[transition-state theory on optB88-vdW//r2SCAN+rVV10] amorphous SiO2 with 4.1 OH per nm², (2,4-dimethylpentadienyl)(ethylcyclopentadienyl)ruthenium adsorbed on a full inhibitor layer of butylphosphonic acid (bound by BuPO3H2 + OH* → PC4H10O3* + H2O; 3.4 per nm²), less one molecule per cell,, 1.45 nm² cell, gas at 10 Pa (remark: not checked against measurements; one patch of a glass that a learned potential made; the slab has a lower form; with estimated vibrations): log10 of the equilibrium fractional coverage by the intact molecule, ignoring reactions (250 °C) = -3.2
[DFT (r2SCAN)] a-InGaZnO4, O atom (bonded to 2 In and 1 Ga; 2.60 Å from the defect) at an O vacancy holding two H (charge 0; as two H on metals; the missing O was bonded to 3 In and 1 Zn; nearest metals Zn at 1.9 Å, In at 2.2 Å, In at 2.2 Å, In at 2.3 Å and Zn at 3.0 Å) (remark: such values missed their lab check; a learned potential made the glass): quadrupole coupling C_Q of ¹⁷O = 3.89 MHz, field-gradient asymmetry η = 0.08